First-principles data

crystal	symmetry	system	theory	remark	result	lab value
Br + Ta system (two neutral atoms in free space)	-	spin treatment: unrestricted, state: lowest found	scalar-relativistic MP2	less sure, as one determinant describes the pair poorly; unlike r2SCAN's	net number of unpaired spins (2 Å apart) 2	-
interstitial H at the coincidence interface of Al-terminated θ-CuAl2(001) with O-terminated α-quartz SiO2(0001)	-	lowest-energy site, one solute atom per 1.08 nm², 3:5 surface unit cell match, twist angle 15°, SiO₂ strain 3.5% and -0.4%	DFT (r2SCAN)	an idealized interface, with no sites tried inside the SiO2; the partner has distorted	shortest H-Al distance from the solute 1.71 Å; Voronoi volume of the H solute 14.6 Å³	-
amorphous In-Ga oxide (In:Ga = 1:1)	-	In atom (bonded to 6 O at 2.00 to 2.40 Å), defect-free, quenched sample 4	r2SCAN with semicore states	such values missed their lab check, which had only other elements; a learned potential made the glass	quadrupole coupling C_Q of ¹¹⁵In -395 MHz	-
H-passivated Si(100)-2×1 surface made up of H–Si–Si–H dimers	-	band of the Si-H stretch of SiH bonded to three Si (one mode per cell) at the reacting site before the step Si-H* + Hf(NEtMe)4 → Si-NEtMe* + HfH(NEtMe)3, slab model with a cell area of 1.2 nm²	rev-vdW-DF2	-	mean length of the stretching bonds 1.505 Å	-
rutile TiO2 with 1 Mg for Ti and 1 O vacancy in 8 formula units	-	lowest arrangement found, (101) film clamped to the lattice of SnO2, space group P1, the ideal rutile cell's axes, single domain at 0 K and fixed strain	r2SCAN+rVV10 with PBEsol's Born charges and ε∞	this method missed its lab check; for one orientation of the dopants; the cell is polar, so this may be a frozen ferroelectric's response; undoped rutile TiO2 comes out much too soft	lowest principal static permittivity 44.6; middle principal static permittivity 61.9; highest principal static permittivity 153	-
Ni + Y system (two neutral atoms in free space)	-	b = 0 trajectory on the lowest electronic state found, as a function of relative translational energy	scalar-relativistic ωB97M-V	not checked against measurements	distance of closest approach (at 1000 eV) 0.597 Å; distance of closest approach (at 3000 eV) 0.4156 Å	-
gaseous [Ga(tBu)3]2	-	-	PBE0-D3(BJ)	-	dipole moment 0.00 D; HOMO energy -6.32 eV; calculated HOMO-LUMO gap 5.81 eV; zero-point energy 1906.5 kJ/mol; standard entropy at 298 K 948 J/(mol K); harmonic wavenumber of the strongest infrared band 2997 cm-1	-
reaction Al(CH3CH(CH2)CH3)(iPr-amd)* → Al(iPr-amd)* + CH3CH(CH2)CH3* on Al/Co-terminated CoAl(110)	-	iPr-amd: N,N'-diisopropylacetamidinate	harmonic transition-state theory on r2SCAN+rVV10//rev-vdW-DF2	the same calculation in rev-vdW-DF2 missed its lab check on barriers; the slab's lower magnetic state isn't used	log10 of the forward rate constant in s⁻¹ (200 °C) 13.0; log10 of the forward rate constant in s⁻¹ (300 °C) 13.1; log10 of the forward rate constant in s⁻¹ (400 °C) 13.1; log10 of the backward rate constant in s⁻¹ (300 °C, per site at unit coverages) 5.9	-
SiHCH₃(ads) → SiCH₃(ads) + H(ads) on TiSi(210) (Si termination, b < c < a setting)	-	-	harmonic transition-state theory on optB88-vdW//rev-vdW-DF2	the same calculation in rev-vdW-DF2 missed its lab check on barriers	log10 of the forward rate constant in s⁻¹ (200 °C) 7.6; log10 of the forward rate constant in s⁻¹ (300 °C) 8.7; log10 of the forward rate constant in s⁻¹ (400 °C) 9.4; log10 of the backward rate constant in s⁻¹ (300 °C, per site at unit coverages) 12.3	-
InGaZnO₄	P2/m	Sn_Ga-Oᵢ pair, Ga and Zn ordered in rows, charge 0, spin 1/2, about C1 symmetry, nucleus: O with 1 Ga at 1.84 Å, 2 Zn at 2.14 to 2.15 Å and 1 In at 2.38 Å, with the most spin	hybrid DFT (HSE06)	this charge is never the stable one	principal ¹⁷O hyperfine value (smallest in size) 13.3 MHz; principal ¹⁷O hyperfine value (middle in size) 13.5 MHz; principal ¹⁷O hyperfine value (largest in size) -248 MHz; core-polarization part of the isotropic ¹⁷O hyperfine coupling 75.6 MHz	-
gaseous Rh(iPr-amd)(CO)2	-	iPr-amd: N,N'-diisopropylacetamidinato	PBE0-D3(BJ)	-	shortest Rh-N distance (centre to ligand) 2.068 Å; longest Rh-N distance (centre to ligand) 2.072 Å; Rh-C distance (centre to ligand) 1.844 Å; intrinsic atomic orbital charge on the central Rh 0.45 e; Bader charge on the central Rh 0.65 e	-
amorphous SiO₂ film surface with an areal OH density of 4.1/nm²	-	Mo(CO)6 adsorbed on a full inhibitor layer of 1,2,4-triazole (bound by triazole + OH* → C2H2N3* + H2O; 3.4 per nm²), 1.45 nm² periodic slab model	transition-state theory on r2SCAN+rVV10	not checked against measurements; one patch of a glass that a learned potential made; the slab has a lower form; with estimated vibrations	Arrhenius activation energy of molecular desorption (250 °C) 0.50 eV; log10 of the prefactor of molecular desorption in s⁻¹ (250 °C) 16.4; log10 of the rate constant of molecular desorption in s⁻¹ (150 °C) 10.5; log10 of the rate constant of molecular desorption in s⁻¹ (250 °C) 11.6; log10 of the rate constant of molecular desorption in s⁻¹ (350 °C) 12.4	-
bare CoSi2(111), ending in a Si-Co-Si trilayer	-	surface Si atom (bonded to 2 Co and Si, and to C of the adsorbate; 0.1 Å above the adsorbate-free surface's top heavy atom) beside reacted CF (split into C (on Si) and F (on Si)), coverage 0.91 per nm²	r2SCAN ΔSCF on r2SCAN+rVV10 geometries	its lab check passed, but had no case like this; other products may be lower	core-level Si 2p3/2 binding energy (from the Fermi level, calibrated to one measured line) 99.13 eV; core-level Si 2p3/2 binding-energy shift (relative to the substrate's own line) -0.26 eV; initial-state part of the Si 2p3/2 shift (relative to the substrate's own line) -0.04 eV; final-state (screening) part of the Si 2p3/2 shift (relative to the substrate's own line) -0.22 eV	-
ZrSi2	Cmcm	(111) surface, outer planes as cut: Si/Zr/Zr/Si at depths of 0.0/0.1/0.9/1.0 Å, axes: 3.7 × 14.8 × 3.7 Å	rev-vdW-DF2	not checked against measurements	work function 4.13 eV	ZrSi2 (Cmcm): work function = 3.9 eV
one Mo atom on free-standing monolayer 1H-MoSe2 with a vacancy of one Mo and three of its Se neighbours (cut from the upper face)	-	-	RPBE on r2SCAN+rVV10 geometries	the same calculation in r2SCAN+rVV10 missed its lab check	binding energy (at its deepest site, against the free atom, positive if bound) 6.07 eV; energy relative to an adatom on the pristine sheet (at its deepest site) -5.59 eV	-
wurtzite ZnO	P63mc	Si on Zn's site, charge +2, C3v symmetry, local vibrational mode: the 3rd highest of 3, mostly of atoms other than the defect's Si	DFT (r2SCAN)	its lab check passed, but had no case like this	harmonic wavenumber 771 cm-1	-